Simulation summary

CsPb₂BrF₄ (P4/mmm) / TASK / computed excess of the least direct gap over the band gap in TASK: 0.32 eV
Na₂CdCl₄ (Imma) / TASK / computed excess of the least direct gap over the band gap in TASK: 0.00 eV
Ra₂SrTeO₆ (Fm3̄m) / TASK / computed excess of the least direct gap over the band gap in TASK: 0.00 eV
MgPtTe₂Br₂ (P3m1) / TASK / computed excess of the least direct gap over the band gap in TASK: 0.65 eV